PET-OMat-S (machine-learned potential) gives a neutral Ga-on-In antisite (site 2 of 2) in In2GaAl2As5 in Cm (30-atom cell, from the pure elements) a formation enthalpy of -0.32 eV.
DFT (LDA) predicts that a neutral In vacancy in InAlB2P4 in R3m (32-atom cell, from the pure elements) (remark: doubtful: it includes the strain energy of another functional's geometry) has a formation enthalpy of 0.15 eV.
PET-MAD-S 1.6 (machine-learned potential) gives a neutral F$_{\mathrm{i}}$ center in Ge$_4$STe$_3$ in Cm (relative to the pure elements, supercell of 32 atoms) a formation enthalpy of -2.69 eV.
DFT-PBE predicts that a neutral V$_{\mathrm{Cu}}$ center in Pt$_2$CuAl in P4/mmm (relative to the pure elements, supercell of 32 atoms) has a formation enthalpy of 1.18 eV.